| compound | symmetry | case | theory | remark | result |
|---|---|---|---|---|---|
| Ni5AsTe2 | I4/mmm | freestanding sheet, 2-layer slab | HSE06+D3(BJ) | doubtful | work function Φ 4.47 eV |
| VRh3 | Pm-3m | tantalum substitutional on vanadium, 1 in every 8 substituted | optB88-vdW | - | near-Fermi-level density of states (DOS, window half-width ≈ 0.4 eV) 0.746 states/eV per atom |
| (010)-oriented Li3Tl2Br5 surface | C2/m | thickness t = 6.3 Å | HISS | - | E_vac − E_CBM 2.68 eV |
| MgZn4S3Te2 | R3m | boron substitutional on zinc (site 4 of 4), 25% B-doped | r2SCAN meta-GGA | - | cell parameter a 4.138 Å; unit cell dimension c 48.31 Å; mean distance between the dopant and its 4 nearest neighbours 2.370 Å; volume change per atom -0.663 % |
| CaMn7O12 | Im-3 | neutral manganese vacancy (6-fold site), 40 atoms per supercell | r2SCAN meta-GGA | not the ground state | near-Fermi-level density of states (DOS, window half-width ≈ 0.4 eV) 0.130 states/eV per atom; spin polarisation in the vicinity of the Fermi level 99.98 %; net spin magnetisation per cell 47 Bohr magnetons; highest spin moment of any atom 3.439 Bohr magnetons |
| (110)-oriented Cd3ZnTe4 surface | Pmc21 | thickness t = 8.6 Å | r2SCAN+rVV10 | - | E_vac − E_VBM 5.55 eV |
| Hf2O | Pnnm | N substituting for O, 1 in 8 | mTASK | - | near-Fermi-level density of states (DOS, window half-width ≈ 0.4 eV) 0.285 states/eV per atom |
| Y8PtSe3S4 | R-3m | neutral S-on-Se antisite, 32-atom cell | DFT-LDA | - | near-Fermi-level density of states (DOS, window half-width ≈ 0.4 eV) 0.476 states/eV per atom |